First-principles data

Q: What does r2SCAN+rVV10 give for the etch step (*NH)(*O)2SiF + CH3F(g) → (*NH)(*O)SiF2 + *OCH3 (CH3F breaking the Si-O back bond; NH in place of one of the site's O neighbours) on α-cristobalite SiO2(101) with 4.9 single silanols per nm² (1.63 nm² cell)?
A: The ZPE(TS) − ZPE(adsorbed reactant) is -0.06 eV, the change in zero-point energy from the separated reactants to the transition state is -0.01 eV, the zero-point contribution to the adsorption energy of the reactant is 0.04 eV and the ZPE correction to the reaction energy (separated reactants → product) is 0.10 eV.

Task: estimate the r2SCAN+rVV10 result for the etch step (*Ge)(*GeH)(*Si)Si(OH) + H2O(g) + H2O(g) → (*Ge)(*GeH)Si(OH)2 + *SiH + H2O(g) (H2O breaking the Si-Si back bond, with a second H2O as the proton's relay) on Si0.5Ge0.5(100), with OH on each dimer's Si and H on its Ge, on alternate sides of the row (at the Si that starts bonded to O at 1.66, Si at 2.36, Ge at 2.40 and Ge at 2.47 Å, whose 2.36 Å bond breaks, 1.22 nm² cell) (remark: one random arrangement of the alloy).
Answer: ZPE(TS) − ZPE(adsorbed reactant) -0.12 eV, change in zero-point energy from the separated reactants to the transition state 0.08 eV, change in zero-point energy on co-adsorption of the two molecules before they react 0.20 eV and vibrational zero-point energy of the separated products relative to that of the separated reactants 0.02 eV

Task: estimate the r2SCAN+rVV10 result for the etch step (*Si)3SiCl + Cl(g) → (*Si)2SiCl2 + *Si• (Cl• breaking the Si-Si back bond) on Si(111) covered by 1 ML Cl (one per top Si atom) (1.15 nm² cell) (remark: its electronic state is in doubt; the etchant has already bound at the start; the saddle may be that of another motion).
Answer: vibrational zero-point correction to ΔE‡, relative to the first structure on the path -0.02 eV

Task: estimate the r2SCAN+rVV10 result for the reaction Cl* + H* → HCl(g) (recombinative desorption) at the two atoms of one dimer (Ge-Cl and Ge-H) on otherwise clean Ge(001)-2×1, strained by +1.5% in its plane (2.64 nm² cell).
Answer: ZPVE correction to the activation barrier -0.05 eV and ZPE contribution to the reaction energy, taken to the separated products -0.06 eV